Crystal  Space group  System  Method  Result
Ti3SiO  Cmcm  F substituting for O, 1 in 6  DFT (r2SCAN)  lattice constant a 3.180 Å; lattice parameter b 10.34 Å; lattice parameter c 7.962 Å; mean dopant–neighbour distance over the 6 closest atoms 2.227 Å; volumetric strain based on volume per atom 1.054 %
monoclinic Sn4PtS9Se  Cm  -  HSE06+D3  lattice constant a 22.25 Å; lattice parameter b 3.644 Å; lattice parameter c 8.730 Å; conventional unit cell angle β 103.8 °